Simulation summary

Calculations on Ba3CdSn2O8 (space group Pm) with r2SCAN yield a mean bond length at the Ba site for 7-fold coordination of 2.736 Å and a mean bond length at the Cd site for 7-fold coordination of 2.513 Å.